With r2SCAN, we obtain for Ti$_{3}$Pt$_{4}$Bi$_{4}$ (space group I$\bar{4}$2m, No. 121) (+2% biaxial strain in the (100) plane) an E(ε) − E(0) of 7.072 meV atom⁻¹ and an avg. in-plane stress (+ = tension) of 2.507 GPa.